DFT results

[PBE] ZnSiPAs [R3m], (11-20) surface, 5.8 Å film: avg. NN distance r_NN = 2.320 Å, film thickness measured between the outermost atomic centers = 4.501 Å, closest atom–atom distance = 2.287 Å
[PBEsol] manganese nickel telluride (MnNiTe2) [#166], (11-20)-oriented surface, slab thickness = 7.6 Å: avg. NN distance r_NN = 2.569 Å, film thickness measured between the outermost atomic centers = 6.046 Å, closest atom–atom distance = 2.511 Å
[PBEsol] intermetallic PtGa, slab cut parallel to the (110) plane, ~10 Å thick, outermost Ga replaced by Ge: avg. NN distance r_NN = 2.522 Å, separation of the outermost nuclei along the surface normal = 9.834 Å, distance from a substituted site to the nearest host atom in the film = 2.563 Å
[PBEsol] tungsten molybdenum nitride (WMoN2) [#44], (100)-oriented surface, slab thickness = 5.7 Å: avg. NN distance r_NN = 2.074 Å, film thickness measured between the outermost atomic centers = 4.109 Å, closest atom–atom distance = 2.037 Å